{"formula": "amorphous InGaZnO4 generated with a cooling rate of 270 K/ps", "case": "O atom (neighbours Ga at 1.82 Å (which has 5 O), Ga at 1.85 Å (4 O), In at 2.30 Å (6 O), In at 2.62 Å (6 O)), sample 2, generated by quenching, no defect introduced, smeared by 1 eV, energy axis anchored to the peak position measured for ZnO", "xc": "LAK with a full core hole on r2SCAN geometries", "remark": "such values missed their lab check; a learned potential made the glass", "rising-edge energy at 0.25 Mb in the O K-edge absorption spectrum [eV]": 532.65, "normalized first moment of the O K-edge XAS spectrum over 528–548 eV [eV]": 538.54, "oxygen K-shell absorption peak energy Ep (only peak) [eV]": 536.7}
{"formula": "amorphous In-Ga-Zn oxide (In:Ga:Zn = 5:1:3)", "case": "O atom (neighbours In at 2.10 Å (which has 5 O), In at 2.11 Å (6 O), In at 2.15 Å (6 O)), defect-free, quenched sample 1, 1 eV broadening, energy scale calibrated to ZnO's measured peak", "xc": "LAK with a full core hole on r2SCAN geometries", "remark": "such values missed their lab check; a learned potential made the glass", "rising-edge energy at 0.25 Mb in the O K-edge absorption spectrum [eV]": 531.20, "normalized first moment of the O K-edge XAS spectrum over 528–548 eV [eV]": 538.19, "O K-edge XAS peak position (1st of 4 peaks) [eV]": 532.8, "O K-edge photoabsorption peak location (no. 2 of 4) [eV]": 534.4, "E_peak (O K-edge absorption, peak 3 of 4) [eV]": 537.4, "position of the 4th of 4 absorption peaks at the O K edge [eV]": 544.7}